First-principles data

We ran r2SCAN on the (001) surface of TaCoNi2 (Amm2) and found that its surface energy is 2.62 J/m2.